{"formula": "NbMoC2", "sg": "P-3m1", "xc": "PBEsol", "density of states within about 0.4 eV of the Fermi energy [states/eV per atom]": 0.603}
{"formula": "hexagonal TiMoSe4", "sg": "P-6m2", "xc": "r²SCAN+D3(BJ)", "density of states within about 0.4 eV of the Fermi energy [states/eV per atom]": 0.266}
{"formula": "trigonal W2C", "sg": "P-31m", "xc": "r2SCAN", "density of states within about 0.4 eV of the Fermi energy [states/eV per atom]": 0.538}
{"formula": "tetragonal NbTa3O8", "sg": "P4/mmm", "case": "indium dopant on a niobium site, 1 in 4", "xc": "RPBE", "density of states within about 0.4 eV of the Fermi energy [states/eV per atom]": 0.363}
{"formula": "Sn2Si2CGe3", "sg": "R3m", "case": "As substituting for Ge (site 1 of 3), 1 in 12", "xc": "WC", "density of states within about 0.4 eV of the Fermi energy [states/eV per atom]": 0.163}
{"formula": "tetragonal TaC", "sg": "I4/mmm", "case": "nitrogen dopant on a carbon site, under -1.6% of biaxial strain in the (001) plane, 1 in 16", "xc": "WC", "density of states within about 0.4 eV of the Fermi energy [states/eV per atom]": 0.297}
{"formula": "rhombohedral CoNiSi4", "sg": "R-3m", "case": "germanium dopant on a silicon site (4-fold site), 6.25% Ge", "xc": "rSCAN", "density of states within about 0.4 eV of the Fermi energy [states/eV per atom]": 0.186}
{"formula": "VSi2", "sg": "P3112", "case": "neutral V-on-Si antisite, 27-atom cell", "xc": "r2SCAN", "density of states within about 0.4 eV of the Fermi energy [states/eV per atom]": 0.448}
{"formula": "orthorhombic LaSi2", "sg": "Fddd", "xc": "rSCAN", "density of states within about 0.4 eV of the Fermi energy [states/eV per atom]": 0.491}
{"formula": "tetragonal FePtPd2Ni4", "sg": "P4mm", "case": "neutral missing palladium atom, 32-atom cell", "xc": "PBEsol", "density of states within about 0.4 eV of the Fermi energy [states/eV per atom]": 1.240, "near-EF spin polarization [%]": -42.48, "net magnetic moment of the simulation cell (spin only) [Bohr magnetons]": 25.45, "maximum site-projected spin moment [Bohr magnetons]": 2.971}
{"formula": "CsCl-type BeCo", "case": "neutral missing cobalt atom, 32-atom cell", "xc": "PBE", "remark": "doubtful: the average over energy may be far from the value at the Fermi level itself, and can even change the other way", "density of states within about 0.4 eV of the Fermi energy [states/eV per atom]": 0.877, "near-EF spin polarization [%]": -46.44}
{"formula": "trigonal LiAg2", "sg": "P-3m1", "case": "cadmium dopant on a lithium site, 1 in 9", "xc": "LDA", "density of states within about 0.4 eV of the Fermi energy [states/eV per atom]": 0.272}